First-principles data

compound & case & method & remark & ⁷¹Ga quadrupole coupling C_Q (eQV_zz/h) [MHz] & electric-field-gradient (EFG) asymmetry η \\
\hline
In-Ga-Zn oxide (amorphous, 2:1:2 metal atomic ratio) & Ga atom (bonded to 4 O at 1.82 to 1.88 Å), undefected host, quenched structure no. 4 & DFT (r2SCAN) & such values missed their lab check; a learned potential made the glass; the sign means little, as η is near 1 & -12.4 & 0.95 \\